According to r2SCAN+rVV10, ZB AlN containing 8.33% lutetium (cation basis) (0 GPa, Al44Lu4N48 quasirandom supercell, single configuration) has a mean atomic charge of Al from Bader analysis of 2.49 e, a mean atomic charge of Lu from Bader analysis of 1.91 e and a mean atomic charge of N from Bader analysis of -2.44 e. According to LAK on r2SCAN geometries, an O atom (bonded to 2 In, 1 Ga and 1 Zn; 3.57 Å from the defect) at an O vacancy holding two H (charge +2; as one H on metal and a hydroxyl; the missing O was bonded to 1 In, 1 Ga and 1 Zn; nearest metals In at 2.0 Å, Ga at 2.0 Å, Zn at 2.5 Å, Zn at 2.9 Å and Ga at 2.9 Å) in non-crystalline InGaZnO4 formed by cooling at 3 kelvin per picosecond (remark: such values missed their lab check; a learned potential made the glass; the sign means little, as η is near 1) has a ¹⁷O QCC (C_Q) of -2.09 MHz. According to RPBE//rev-vdW-DF2, the reaction Ta(CH3)3Cl2* + Al(CH3)2* → Ta(CH3)3Cl* + Al(CH3)2Cl* on Al-terminated Al3Ta(110) (remark: an adsorbed state has a lower form, perhaps behind a barrier; only an estimate, as no saddle converged) has an E_a relative to separately adsorbed reactants of 0.56 eV. According to rev-vdW-DF2//r2SCAN+rVV10, W(CO)6 adsorbed on the clean m-HfO2(-111) surface (undissociated, 0.76 molecules/nm²) (remark: not checked against measurements) has a ΔE_ads (negative means binding) of -1.02 eV. At the r2SCAN+rVV10 level, antipolar orthorhombic (Pbca) HfO2 with uncompensated vacancies on 6.25% of the O sites (stress-free, Hf32O60 cell) shows an average volume per cation of 32.59 Å3. According to r2SCAN, trigonal Hg3NbF6 [P-31m] (r²SCAN geometry) (remark: without dispersion, so weakly bound layers or chains may lie too far apart) has an areal ballistic conductance for transport normal to the (0001) plane of 0.00392 ×10¹⁵ S/m², an areal ballistic conductance for transport normal to the (10-10) plane of 0.388 ×10¹⁵ S/m², an areal ballistic conductance for transport normal to the (11-20) plane of 0.387 ×10¹⁵ S/m² and an areal ballistic conductance for transport normal to the (10-11) plane of 0.335 ×10¹⁵ S/m². According to PBE0-D3(BJ)/SMD//B3LYP-D4, the aqueous oxidation of the Ge-H bond of GeH3-H by H2O2 (3 further explicit waters, etchant at 1 mol/L, one-step oxidation) (remark: this method missed its lab check) has a complexation free energy at 25 °C (reactant complex minus separated reactants) of 25.7 kJ/mol, a Gibbs energy of activation Δ‡G from separate reactants (T = 25 °C, making Ge–O and H–O, breaking Ge–H and O–O, transferring 4 H) of 132.0 kJ/mol and a ΔG of the product complex vs. separated reactants (25 °C) of -341.5 kJ/mol. According to r2SCAN with HSE06 band edges, substitutional In (InGe) in diamond-cubic germanium (best-case growth conditions for incorporation, μ_In = 0 eV and μ_Ge = 0 eV with the elemental standard states as zero) (remark: an unsure finite-size correction; not checked against measurements) has a defect formation energy ΔH_D,q (q = 0, E_F = E_V) of 0.80 eV, a defect formation energy ΔH_D,q (q = -1, E_F = E_V) of 0.85 eV and a defect formation energy at mid-gap of 0.48 eV. According to LAK on r2SCAN geometries, an O atom (bonded to 3 Ga; to 4 Ga without the defect; 3.02 Å from the defect) at an O vacancy (charge +2; the missing O was bonded to 3 Ga; nearest metals Ga at 2.3 Å, Ga at 2.3 Å, Ga at 2.6 Å, Ga at 2.8 Å and Ga at 3.5 Å) in a-GaZnO (Ga:Zn = 5:1) (remark: such values missed their lab check; a learned potential made the glass) has a ¹⁷O QCC (C_Q) of 3.22 MHz. At the r2SCAN-D4//ωB97X-D3(BJ) level, the gas-phase dissociative ionization e⁻ + LaH(vinyl)2 → La(vinyl)2 + H⁺ + 2 e⁻ (remark: not checked against measurements) shows a 0 K thermochemical limit for the reaction of 16.46 eV. At the r2SCAN level, the Frank partial bounding an intrinsic stacking fault in cubic zinc selenide [F-43m] (b = 1/3⟨111⟩, line direction ⟨110⟩, stacking fault on (111), lowest-energy core structure found, dislocation dipole array with core separation 17 Å) (remark: not checked against measurements; a split core, whose energy depends on the cell) shows an E_c at r_0 = b, Se/Zn core average of 0.724 eV/Å and a total energy per unit length of dislocation line, E_core + E_el + E_SF, Se/Zn core average of 0.845 eV/Å. According to B2GP-PLYP-D3(BJ)//ωB97X-D3(BJ), the gas-phase ion-pair formation e⁻ + GaCl2(OSiMe3) → GaCl2⁻ + OSiMe3⁺ (rearranged) + e⁻ (remark: not checked against measurements) has a 0 K thermochemical limit for the reaction of 7.45 eV. At the r2SCAN+rVV10 level, pseudomorphic W on Au(111) (remark: this method missed its lab check on wetting) shows a layer 1 addition energy per atom, relative to the equilibrium bulk metal (negative: wets) of 1.95 eV, a formation energy per atom of monolayer 2 relative to the unstrained bulk metal of -0.05 eV, a formation energy per atom of monolayer 3 relative to the unstrained bulk metal of 0.46 eV, a change in surface free energy from the first ML at 0 K, with the metal chemical potential set to the bulk metal of 4.29 J m-2, a first-layer binding energy per atom with respect to isolated gas-phase atoms (positive if bound) of 6.40 eV and an energy of the substrate-capped first monolayer relative to the uncapped overlayer, per film atom of -0.78 eV. According to RPBE ΔSCF on r2SCAN+rVV10 geometries, an O atom (bonded to C; O-C 1.17 Å) of intact adsorbed CoCp(CO)2 on Ir(111), with a quarter layer of O in fcc hollows (2×2) (coverage 0.98 per nm²) (remark: not checked against measurements; partly dissociated, with a bond stretched by over 18%; at best metastable, as a reacted form is lower; a bond of the surface opens) has a core-level O 1s binding-energy shift (relative to O bonded to C in gaseous CoCp(CO)2, after adding the adsorbate-free surface's work function) of -2.35 eV. According to transition-state theory on rev-vdW-DF2//r2SCAN+rVV10, MoO2Cl2 adsorbed on a full inhibitor layer of thiophene (bound by thiophene → C4H4S*; 2.6 per nm²), less one molecule per cell, on clean molybdenum (110) surface (lateral cell area 1.54 nm², under 10 Pa of gas) (remark: not checked against measurements; with estimated vibrations) has a log10 of the equilibrium fractional coverage by the intact molecule at 400 °C, ignoring reactions of 0.0. According to ωB97X-D3(BJ), the transition state of the gas-phase ligand exchange Ru(C2H5)Cp(CO)2 + AlH3 → RuH(C2H5)(CO)2 + AlH2Cp (step 1 of the 2-step path with 2S+1 = 1) has an imaginary frequency ν‡ (absolute value) of 285 cm^-1, an additional inter-reactant Ru–Al bond distance of 3.09 Å, an order of the additional ruthenium-aluminum bond between the two reacting species from Mayer analysis of 0.14 and a Hirshfeld group charge Q of the atoms originating from the first reactant of 0.23 e.